Calculated properties

Task: estimate the PBEsol result for In<sub>2</sub>AlGa<sub>3</sub>N<sub>6</sub> (space group P31m, trigonal).
Answer: CBM effective mass 0.14 m_e

Task: estimate the GLLB-SC result for Li2PbHfSe4 (space group Pmm2) (remark: doubtful).
Answer: CBM effective mass 0.51 m_e

Task: estimate the r2SCAN result for ordered Si<sub>2.5</sub>Ge<sub>0.5</sub>N<sub>4</sub> (space group Pm, monoclinic) (+1.5% biaxial strain in the (001) plane).
Answer: CBM effective mass 0.45 m_e

Task: estimate the LDA result for CsKMgSe2 (space group P-4m2).
Answer: CBM effective mass 0.40 m_e

Task: estimate the PBE result for Li2TaNbO6 (space group R3) (+2% biaxial strain in the (0001) plane, other dimensions held) (remark: doubtful).
Answer: CBM effective mass 1.43 m_e

Task: estimate the r2SCAN result for Sc4AlBN6 (space group P3m1) (on the lattice of Ga4AlBN6) (remark: doubtful).
Answer: CBM effective mass 1.16 m_e

Task: estimate the PBEsol result for 8H-SiC (space group P63mc).
Answer: CBM effective mass 0.38 m_e
As measured, SiC (α, wurtzite, P63mc) has an electron mass of 0.6 m_e.

Q: What does TASK give for ordered Hf<sub>0.25</sub>Zr<sub>0.75</sub>S<sub>2</sub> (space group P-43m, cubic)?
A: The CBM effective mass is 0.62 m_e.

Task: estimate the PBE+D3(BJ) result for InS (space group C2/m, monoclinic).
Answer: CBM effective mass 0.27 m_e
In experiments on InS (orthorhombic, Pnnm), the electron mass is 0.4 m_e.

Q: What does r2SCAN give for ScBa<sub>2</sub>SbO<sub>6</sub> (space group P4/mmm, tetragonal)?
A: The CBM effective mass is 0.39 m_e.

Task: estimate the PBEsol result for Ga2AlAs3 (space group P-4m2) (+3% biaxial strain in the (110) plane).
Answer: CBM effective mass 0.04 m_e

Q: What does PBEsol give for InAlO3 (space group P63/mmc) (-0.75% biaxial strain in the (0001) plane)?
A: The CBM effective mass is 0.27 m_e.